ferroelectric o-phase (Pca21) Hf0.5Zr0.5O2 (001) layer between two grounded N-terminated ZrN (111) contacts, film of 8 cation layers, ordered alloy, rock-salt ZrN strained to the film lattice, abrupt monodomain model, polarization zero in cubic fluorite, planes indexed from the interface at the tail of P | r2SCAN+rVV10 (remark: not checked against measurements; the electrode is strained by up to 6.7%; an electrode reconstructed) | average cation Bader charge in cation layer 7 2.64 e | average cation Bader charge in cation layer 8 2.54 e
ferroelectric o-phase (Pca21) Hf0.5Zr0.5O2 (001) layer between two grounded N-terminated TiN (111) contacts, 8 cation planes thick, ordered alloy, rock-salt TiN strained to fit the film, abrupt single-domain model, polarization counted from cubic fluorite, with 1/2 H added for each outermost cation at its top interface, polarized away from the top interface, planes counted from the interface that the polarization points away from | r2SCAN+rVV10 (remark: not checked against measurements; an electrode reconstructed) | average cation Bader charge in cation layer 7 2.67 e | average cation Bader charge in cation layer 8 2.59 e
a shorted capacitor of wurtzite Al0.67Sc0.33N (0001) between Pt(111) electrodes, 8 cation planes thick, ordered alloy with zigzag chains of the rarer cation, fcc Pt strained to fit the film, abrupt single-domain model, with W in place of the metal of the electrode's first plane at its top interface, polarized toward the top interface, planes counted from the interface that the polarization points away from | r2SCAN+rVV10 (remark: not checked against measurements; an electrode reconstructed) | average cation Bader charge in cation layer 7 2.23 e | average cation Bader charge in cation layer 8 2.08 e
a shorted capacitor of wurtzite Al0.67Sc0.33N (0001) between Mo(110) electrodes, 8 cation planes thick, ordered alloy with zigzag chains of the rarer cation, bcc Mo strained to fit the film, single domain, with Si in place of all the outermost cations at its top interface, polarized toward the top interface, planes counted from the interface that the polarization points away from | r2SCAN+rVV10 (remark: not checked against measurements) | average cation Bader charge in cation layer 7 2.24 e | average cation Bader charge in cation layer 8 1.62 e
short-circuited W(110)/Pca2_1-HfO2(001)/W(110) heterostructure, 8 cation planes thick, bcc W strained to fit the film, abrupt single-domain model, polarization counted from cubic fluorite, with 1/2 O removed for each outermost cation at its top interface, polarized away from the top interface, planes counted from the interface that the polarization points away from | r2SCAN+rVV10 (remark: not checked against measurements) | average cation Bader charge in cation layer 7 2.65 e | average cation Bader charge in cation layer 8 2.28 e
short-circuited capacitor of tetragonal P4mm PbZr0.5Ti0.5O3(001) with TiC(001) electrodes, 16 cation planes thick, ending in (Zr,Ti)O2 below and PbO above, ordered alloy, rock-salt TiC strained to fit the film, abrupt single-domain model, polarized away from the top interface, planes counted from the interface that the polarization points away from | r2SCAN+rVV10 (remark: not checked against measurements; the electrode is strained by up to 7.7%) | average cation Bader charge in cation layer 7 1.40 e | average cation Bader charge in cation layer 8 2.47 e | average cation Bader charge in cation layer 9 1.40 e | average cation Bader charge in cation layer 10 2.47 e | average cation Bader charge in cation layer 11 1.40 e | average cation Bader charge in cation layer 12 2.47 e
a shorted capacitor of tetragonal (P4mm) PbTiO3 (001) between Cu(001) electrodes, 17 cation planes thick, ending in TiO2, fcc Cu strained to fit the film, abrupt single-domain model, planes counted from the interface that the polarization points away from | r2SCAN+rVV10 (remark: not checked against measurements; the electrode is strained by up to 8.7%) | average cation Bader charge in cation layer 7 2.31 e | average cation Bader charge in cation layer 8 1.43 e | average cation Bader charge in cation layer 9 2.31 e | average cation Bader charge in cation layer 10 1.43 e | average cation Bader charge in cation layer 11 2.31 e | average cation Bader charge in cation layer 12 1.43 e
a shorted capacitor of polar (Pca21) Hf0.5Zr0.5O2 (001) between Ta(110) electrodes, 8 cation planes thick, ordered alloy, bcc Ta strained to fit the film, abrupt single-domain model, polarization counted from cubic fluorite, polarized from bottom to top, with one O moved from the film's outermost layer into the electrode at the top interface, one per 79 Å², neutral cell, planes counted from the interface that the polarization points away from | r2SCAN+rVV10 (remark: not checked against measurements) | average cation Bader charge in cation layer 7 2.66 e | average cation Bader charge in cation layer 8 2.12 e
SrRuO3(001)/wz-GaN(0001)/SrRuO3(001) heterostructure in short circuit with RuO2 electrode termination at both interfaces, 8 cation planes thick, cubic perovskite SrRuO3 strained to fit the film, single domain, planes counted from the interface that the polarization points away from | r2SCAN+rVV10 (remark: not checked against measurements; an electrode reconstructed; an interface reacted) | average cation Bader charge in cation layer 7 1.62 e | average cation Bader charge in cation layer 8 1.62 e
wurtzite Al0.86B0.14N(0001) film sandwiched between N-terminated TaN(111) electrodes under short-circuit conditions, film 8 cation layers thick, zigzag-chain ordering of the rarer cation, NaCl-type TaN coherently strained to the film, monodomain, layers numbered from the interface at the tail of P | r2SCAN+rVV10 (remark: not checked against measurements; an electrode reconstructed; an interface reacted) | average cation Bader charge in cation layer 7 2.36 e | average cation Bader charge in cation layer 8 2.37 e
a shorted capacitor of polar (Pca21) Hf0.5Zr0.5O2 (001) between Mo(110) electrodes, 8 cation planes thick, ordered alloy, bcc Mo strained to fit the film, abrupt single-domain model, polarization counted from cubic fluorite, with Nb in place of the metal of the electrode's first plane at its top interface, polarized toward the top interface, planes counted from the interface that the polarization points away from | r2SCAN+rVV10 (remark: not checked against measurements) | average cation Bader charge in cation layer 7 2.66 e | average cation Bader charge in cation layer 8 2.17 e
short-circuited Al(110)/Pca2_1-ZrO2(001)/Al(110) heterostructure, 8 cation planes thick, fcc Al strained to fit the film, abrupt single-domain model, polarization counted from cubic fluorite, polarized from bottom to top, with one O moved from the film's outermost layer into the electrode at the bottom interface, one per 80 Å², neutral cell, planes counted from the interface that the polarization points away from | r2SCAN+rVV10 (remark: not checked against measurements; the electrode is strained by up to 6.5%; an electrode reconstructed) | average cation Bader charge in cation layer 7 2.66 e | average cation Bader charge in cation layer 8 2.14 e
short-circuited capacitor of tetragonal P4mm KNbO3(001) with VN(001) electrodes, 16 cation planes thick, ending in NbO2 below and KO above, rock-salt VN strained to fit the film, started as one domain, polarized toward the top interface, polarity named as it started, planes counted from the interface that the polarization points away from | r2SCAN+rVV10 (remark: not checked against measurements; the film split into two opposed domains, so its polarization and field are only means) | average cation Bader charge in cation layer 7 2.80 e | average cation Bader charge in cation layer 8 0.83 e | average cation Bader charge in cation layer 9 2.79 e | average cation Bader charge in cation layer 10 0.83 e | average cation Bader charge in cation layer 11 2.80 e | average cation Bader charge in cation layer 12 0.83 e
CoAl/ZrO2/CoAl capacitor (polar Pca2_1 (001) film, (110) electrodes, short-circuited), 8 cation planes thick, CsCl-type CoAl strained to fit the film, abrupt single-domain model, polarization counted from cubic fluorite, polarized from bottom to top, with one O moved from the film's outermost layer into the electrode at the bottom interface, one per 80 Å², neutral cell, planes counted from the interface that the polarization points away from | r2SCAN+rVV10 (remark: not checked against measurements; the electrode is strained by up to 6.5%) | average cation Bader charge in cation layer 7 2.68 e | average cation Bader charge in cation layer 8 2.38 e
wurtzite Ga0.67Sc0.33N(0001) film sandwiched between Ir-terminated IrAl(001) electrodes under short-circuit conditions, film of 8 cation planes, ordered alloy, rarer cation arranged in zigzag chains, IrAl in the CsCl structure strained in-plane to the film, abrupt interfaces and a single domain, plane 1 at the interface P points away from | r2SCAN+rVV10 (remark: not checked against measurements) | average cation Bader charge in cation layer 7 1.69 e | average cation Bader charge in cation layer 8 1.51 e
tetragonal KNbO3(001) film (space group P4mm) between two short-circuited SrO-terminated SrNbO3(001) electrodes, 17 cation planes thick, ending in NbO2, cubic perovskite SrNbO3 strained to fit the film, started as one domain, polarity named as it started, planes counted from the interface that the polarization points away from | r2SCAN+rVV10 (remark: not checked against measurements; the film split into two opposed domains, so its polarization and field are only means) | average cation Bader charge in cation layer 7 2.83 e | average cation Bader charge in cation layer 8 0.83 e | average cation Bader charge in cation layer 9 2.81 e | average cation Bader charge in cation layer 10 0.83 e | average cation Bader charge in cation layer 11 2.80 e | average cation Bader charge in cation layer 12 0.83 e